First-principles data

## CaLa₄Te₅ (I4/mmm, No. 139), (001) slab, 16.0 Å thin film
DFT-HSE06 results
density of states within about 0.2 eV of the Fermi level: 0.368 states/eV per atom

## ScNi2Ge3 (I4/mmm), (101) surface, 7.7 Å film
DFT-PBEsol results
density of states within about 0.2 eV of the Fermi level: 0.659 states/eV per atom

## CuS₂ (copper disulphide) (R3̄m, No. 166), (112̄0) slab, 12.7 Å thin film
DFT-r2SCAN results
density of states within about 0.2 eV of the Fermi level: 0.457 states/eV per atom

## CoNi₄Cu₅ (C2/m, No. 12), (100) slab, 18.6 Å thin film
DFT-r2SCAN results
density of states within about 0.2 eV of the Fermi level: 0.715 states/eV per atom
spin polarisation near the Fermi level: -59.75 %
largest spin moment on one atom: 2.085 μB

## NbPd₂ (I4/mmm, No. 139)
DFT (LDA) results
density of states within about 0.2 eV of the Fermi level: 0.729 states/eV per atom
mean Fermi velocity: 3.196 10⁵ m/s

## Hf₂Co₂Au (P4/mbm, No. 127), (101) slab, 10.2 Å thin film
DFT-r2SCAN results
density of states within about 0.2 eV of the Fermi level: 0.756 states/eV per atom

## Cu₂Sb₂S₅ (C2/m, No. 12), atomically thin sheet, 1L nanosheet
r2SCAN+D3(BJ) results
density of states within about 0.2 eV of the Fermi level: 0.532 states/eV per atom

## Nb₂Te (P4/nmm, No. 129), atomically thin sheet, N = 2 layers
vdW-DF3-opt1 results
density of states within about 0.2 eV of the Fermi level: 0.749 states/eV per atom

## LaPdGaAl (R3m, No. 160), (112̄0) slab, 4.2 Å thin film
MGGAC results
density of states within about 0.2 eV of the Fermi level: 1.138 states/eV per atom

## CoCu₂ (P6̄m2, No. 187)
DFT-r2SCAN results
density of states within about 0.2 eV of the Fermi level: 0.475 states/eV per atom
spin polarisation near the Fermi level: -36.76 %
largest spin moment on one atom: 1.940 μB

## TaMn₅Al₄ (P4/mmm, No. 123), (101) slab, 11.7 Å thin film
DFT-r2SCAN results
density of states within about 0.2 eV of the Fermi level: 0.533 states/eV per atom
spin polarisation near the Fermi level: -14.68 %
largest spin moment on one atom: 4.076 μB

## HfZrTaS6 (P312), sheet, 2 layers
r2SCAN+D3(BJ) results
density of states within about 0.2 eV of the Fermi level: 0.408 states/eV per atom

## NbIr₄Al₅ (P4/mmm, No. 123), (110) slab, 4.2 Å thin film
DFT-r2SCAN results
density of states within about 0.2 eV of the Fermi level: 0.510 states/eV per atom

## Zr₂GaN (R3m, No. 160), (112̄0) slab, 4.8 Å thin film
DFT-HSE06 results
density of states within about 0.2 eV of the Fermi level: 0.458 states/eV per atom

## Zr₂Ti₂CN₃ (R3m, No. 160), (112̄0) slab, 4.7 Å thin film
WC results
density of states within about 0.2 eV of the Fermi level: 0.390 states/eV per atom

## BaAu6Ge (R-3m), (11-20) surface, 10.2 Å film
DFT-r2SCAN results
density of states within about 0.2 eV of the Fermi level: 0.275 states/eV per atom